Simulation summary

formula & symmetry & case & method & remark & highest zone-center phonon frequency [cm-1] \\
\hline
NaAgO2 & C2/m & +3% shear strain between [010] and [100] & PET-OMat-S (machine-learned potential) & without LO-TO splitting & 555 \\
NaSr$_2$Ta$_3$O$_{10}$ & P4/mmm & - & DFT (PBE) & without LO-TO splitting & 908 \\
ordered Mg$_{0.5}$Zn$_{0.5}$ & Pm$\bar{3}$m & at 2.5 GPa & PET-MAD-S 1.6 (machine-learned potential) & without LO-TO splitting & 241 \\
W$_2$Ni & Fm$\bar{3}$m & - & PET-OMat-S (machine-learned potential) & without LO-TO splitting & 199 \\